Computed values

With HSE06, we obtain for interstitial O near the interface of amorphous Al2O3 on amorphous InGaZnO4 (5.0 Å into the amorphous Al2O3 from interface 2, bonded to 2 Al + 1 O at charge 0, bonded to 3 Al at charge -2) (remark: one site in one model; a metastable level; not converged with the cell's size; this method missed its lab check) a vertical level above valence band of amorphous InGaZnO4 (charge -1 to -2) of 3.38 eV, a relaxation energy after the vertical transition (charge -1 to -2) of 1.52 eV, a vertical level above valence band of amorphous InGaZnO4 (charge -2 to -1) of 0.47 eV, a relaxation energy after the vertical transition (charge -2 to -1) of 1.38 eV and a mass-weighted displacement ΔQ between the charge states (-1/-2) of 3.0 amu^½ Å.